Pca21-phase HfO2 doped with 3.12% La and 3.12% Sc (cation-site basis) and containing 1.56% compensating O vacancies (O-site basis), stress-free, one quasi-random Hf30LaScO63 cell, uniform polarization reversal with the polar and spacer layers swapping roles; r2SCAN (remark: not checked against measurements; another path to the same state is lower); switching barrier E_b: 66.4 meV per formula unit